With r²SCAN molecular dynamics, we obtain for one impact of a neutral 25 eV He atom on (2×1)-reconstructed silicon (100) surface with one hydrogen atom bonded to each dimer atom (incident along the normal, on a line that passes 1.92 Å from Si 1.2 Å below the top and 0.14 Å from Si 2.5 Å below the top, slab at 0 K, depths below the host's highest atom, negative above it) (remark: the pseudopotentials make the closest collision's repulsion too low; one trajectory, not a mean) a kinetic energy of the projectile (at 0.4 fs) of 24.99 eV, a kinetic energy of the projectile (at 2.2 fs) of 24.98 eV, a kinetic energy of the projectile (at 4.1 fs) of 24.92 eV, a kinetic energy of the projectile (at 6 fs) of 24.67 eV, a kinetic energy of the projectile (at 7.9 fs) of 23.63 eV and a kinetic energy of the projectile (at 9.9 fs) of 20.47 eV.
Calculations on one impact of a neutral 8 eV He atom on W(100) without adsorbates (normally incident, aimed 0.90 Å from a top-layer W atom and 1.31 Å from one 1.5 Å deep, substrate temperature 0 K, depths relative to the highest substrate atom, negative above it) with r²SCAN molecular dynamics (remark: one trajectory, not a mean) yield a kinetic energy of the projectile (at 0.7 fs) of 7.96 eV, a kinetic energy of the projectile (at 4 fs) of 7.86 eV, a kinetic energy of the projectile (at 7.3 fs) of 7.62 eV, a kinetic energy of the projectile (at 10.8 fs) of 6.66 eV, a kinetic energy of the projectile (at 14.7 fs) of 2.20 eV and a kinetic energy of the projectile (at 15.5 fs) of 2.49 eV.
Calculations on one impact of a neutral 15 eV Ar atom on Mo(110) without adsorbates (perpendicular incidence, nominal impact point 0.1 Å from the topmost Mo, incidence axis 0.10 Å from Mo in the top layer and 1.47 Å from Mo 2.1 Å below that layer, Ts = 0 K, depth zero at the host's topmost atom and increasing into the bulk) with r²SCAN molecular dynamics (remark: one trajectory, not a mean) yield a kinetic energy of the projectile (at 69.6 fs) of 4.38 eV and a kinetic energy of the projectile (at 83.6 fs) of 4.46 eV.
With r²SCAN molecular dynamics, we obtain for one impact of a neutral 6.8 eV Xe atom on Pt(111) without adsorbates (45° off-normal incidence, aimed along a line 1.63 Å from one top-layer Pt atom and 1.95 Å from another, substrate temperature 0 K, depths relative to the highest substrate atom, negative above it) (remark: one trajectory, not a mean) a kinetic energy of the projectile (at 132.3 fs) of 3.49 eV, a kinetic energy of the projectile (at 189.7 fs) of 3.65 eV, a kinetic energy of the projectile (at 244.4 fs) of 3.93 eV, a kinetic energy of the projectile (at 298.7 fs) of 3.87 eV and a kinetic energy of the projectile (at 353.4 fs) of 3.81 eV.
With r²SCAN molecular dynamics, we obtain for one impact of a neutral 25 eV Ar atom on Ru(0001) without adsorbates (0° off normal, aimed 0.1 Å from the center of the most open top-layer hollow, initial line of flight 1.46 and 1.58 Å from two top Ru atoms, T_sub = 0 K, depth w.r.t. the uppermost host atom (+ below, − above)) (remark: one trajectory, not a mean) a kinetic energy of the projectile (at 1.2 fs) of 25.04 eV, a kinetic energy of the projectile (at 7.1 fs) of 24.98 eV, a kinetic energy of the projectile (at 13 fs) of 24.62 eV, a kinetic energy of the projectile (at 19 fs) of 23.19 eV, a kinetic energy of the projectile (at 25.4 fs) of 18.30 eV and a kinetic energy of the projectile (at 31.5 fs) of 8.81 eV.
Calculations on one impact of a neutral 25 eV Ar atom on rearranged form of amorphous Si3N4 with F and NH (incident along the normal, aimed at a point 0.1 Å from the middle of the widest gap between the top atoms, on a line that passes 0.24 Å from H 1.7 Å below the top and 0.37 Å from N 2.5 Å below the top, slab at 0 K, depths below the host's highest atom, negative above it) with r²SCAN molecular dynamics (remark: the total energy wasn't well conserved; one trajectory, not a mean; a learned potential made the glass) yield a kinetic energy of the projectile (at 41.4 fs) of 3.54 eV, a kinetic energy of the projectile (at 57.8 fs) of 2.58 eV, a kinetic energy of the projectile (at 97.6 fs) of 1.87 eV, a kinetic energy of the projectile (at 144.1 fs) of 1.53 eV, a kinetic energy of the projectile (at 184.5 fs) of 2.09 eV and a kinetic energy of the projectile (at 224 fs) of 2.13 eV.
With r²SCAN molecular dynamics, we obtain for one impact of a neutral 5 eV H atom on Cu(111) without adsorbates (θi = 0° from the normal, aim point 0.1 Å off the topmost Cu, impact parameter b = 0.10 Å (top Cu) and 1.36 Å (Cu, 2.1 Å deep), T_slab = 0 K, at peak projectile force F_max) (remark: the total energy wasn't well conserved; one trajectory, not a mean; leaves out the loss to the electrons, which may be larger) a kinetic energy of the projectile of 0.23 eV.
With r²SCAN molecular dynamics, we obtain for one impact of a neutral 14 eV Ar atom on graphite(0001) (incident at 60° from the normal, on a line that passes 1.74 Å from C at the top and 1.03 Å from C at the top, slab at 0 K, depths below the host's highest atom, negative above it) (remark: one trajectory, not a mean) a kinetic energy of the projectile (at 43.7 fs) of 10.59 eV, a kinetic energy of the projectile (at 51.1 fs) of 9.74 eV, a kinetic energy of the projectile (at 70.3 fs) of 9.42 eV, a kinetic energy of the projectile (at 89.6 fs) of 9.42 eV, a kinetic energy of the projectile (at 108.9 fs) of 9.46 eV and a kinetic energy of the projectile (at 128.1 fs) of 9.46 eV.
Calculations on one impact of a neutral 50 eV Ar atom on fluorinated monoclinic HfO2(-111), with 18.3 F per nm² (incident along the normal, aimed at a point 0.1 Å from the middle of the widest gap between the top atoms, on a line that passes 1.73 Å from F 1.0 Å above the top and 1.85 Å from F 0.3 Å above the top, slab at 0 K, depths below the host's highest atom, negative above it) with r²SCAN molecular dynamics (remark: one trajectory, not a mean) yield a kinetic energy of the projectile (at 25.2 fs) of 9.05 eV, a kinetic energy of the projectile (at 31.8 fs) of 20.69 eV, a kinetic energy of the projectile (at 38.7 fs) of 15.33 eV, a kinetic energy of the projectile (at 46.1 fs) of 14.33 eV, a kinetic energy of the projectile (at 61.5 fs) of 14.29 eV and a kinetic energy of the projectile (at 69.3 fs) of 14.24 eV.
With r²SCAN molecular dynamics, we obtain for one impact of a neutral 25 eV Ar atom on rearranged form of amorphous SiO2 with F (incident along the normal, aimed at a point 0.1 Å from the middle of the widest gap between the top atoms, on a line that passes 1.84 Å from F 0.5 Å below the top and 1.56 Å from O 1.2 Å below the top, slab at 0 K, depths below the host's highest atom, negative above it) (remark: the total energy wasn't well conserved; one trajectory, not a mean; a learned potential made the glass) a kinetic energy of the projectile (at 1.2 fs) of 25.02 eV, a kinetic energy of the projectile (at 7.1 fs) of 24.92 eV, a kinetic energy of the projectile (at 13 fs) of 24.17 eV, a kinetic energy of the projectile (at 19.2 fs) of 21.53 eV, a kinetic energy of the projectile (at 25.8 fs) of 18.16 eV and a kinetic energy of the projectile (at 32.8 fs) of 17.71 eV.
Calculations on one impact of a neutral 25 eV Ar atom on dimerized Si0.5Ge0.5(100) (2×1) with one Cl adsorbed on every dimer atom (incident along the normal, aimed at a point 0.1 Å from the middle of the widest gap between the top atoms, on a line that passes 1.85 Å from Ge 1.2 Å below the top and 0.23 Å from Ge 2.5 Å below the top, slab at 0 K, depths below the host's highest atom, negative above it) with r²SCAN molecular dynamics (remark: one trajectory, not a mean) yield a kinetic energy of the projectile (at 37.1 fs) of 23.78 eV, a kinetic energy of the projectile (at 43.3 fs) of 21.30 eV, a kinetic energy of the projectile (at 57.2 fs) of 3.41 eV, a kinetic energy of the projectile (at 70.1 fs) of 1.10 eV, a kinetic energy of the projectile (at 129.8 fs) of 2.47 eV and a kinetic energy of the projectile (at 183.8 fs) of 2.42 eV.